[r2SCAN] anatase TiO₂: enthalpy of formation = -3.33 eV atom⁻¹ [experiment: formation enthalpy = -939.7 kJ/mol (anatase, 298 K)]
[r2SCAN+rVV10] Y₄FeAs₄O (Cm): maximum on-site magnetic moment = 3.14 μ_B, magnetization = 0.00 T, magnitude of the spin polarization at the Fermi level = 3 %, lowest energy among non-FM spin configurations, referenced to FM = -135 meV per magnetic atom
[r2SCAN] YCu₃O₃ (R3̄c): enthalpy of formation = -1.15 eV atom⁻¹
[HSE06] NiSO₃·5H₂O (P1): calculated minimum direct band gap = 4.86 eV
[r2SCAN+rVV10] B₆Sb (R3̄m): shear modulus = 147 GPa, elastic modulus (E) = 342 GPa
[r2SCAN+DMFT at 600 K with J = 0.85 eV and a fixed double counting] Nb2MnPd (I4/mmm), j: 0.85, double counting: fixed, bands: r2scan, kelvin: 600: relative DMFT spectral weight of the magnetic ions at the poorer gap edge (taken as 0 for no gap or a gap set by a wide band) = 0.00 %
[r2SCAN] YZrO2N (Pna21): bulk elastic modulus = 188 GPa
[r2SCAN+rVV10] Na₄AlNH₄ (P3m1): enthalpy of formation = -0.55 eV atom⁻¹
[r2SCAN] Ca₅Fe₂N₆ (C2/c): net magnetic moment μ = 0.00 μB per atom
[HSE06] Cm₂ZrO₅ (C2/c): calculated energy gap = 3.92 eV
[PET-MAD, harmonic, on a structure that the potential relaxed and DFT didn't] Al₂N (P3m1): lowest Γ-point optical phonon frequency from a machine-learned potential (negative if imaginary) = 11 1/cm, MLIP highest zone-center phonon frequency without the non-analytical correction = 859 1/cm, minimum phonon frequency over cell-doubling q-points with a machine-learned interatomic potential (negative values denote imaginary frequencies) = -27 1/cm, largest imaginary phonon frequency from a machine-learning potential (given as negative, 0 if none) = -27 1/cm, MLIP maximum phonon frequency = 871 1/cm
[r2SCAN+rVV10] WBi3 (P2/m): enthalpy of formation = 0.06 eV atom⁻¹
[r2SCAN+rVV10] SbPS4 (P21): calculated minimum direct band gap = 1.96 eV
[r2SCAN] MoFe₂ (Fd3̄m): maximum on-site magnetic moment = 2.67 μ_B, magnetization = 1.59 T, magnitude of the spin polarization at the Fermi level = 31 %, lowest energy among non-FM spin configurations, referenced to FM = 33.7 meV per magnetic atom
[r2SCAN+rVV10] CuI (P-3m1): calculated energy gap = 2.09 eV [experiment: CuI (F-43m): band gap = 3.1 eV (approximate value)]
[r2SCAN] MgWAg₂ (P4/nmm): enthalpy of formation = 0.14 eV atom⁻¹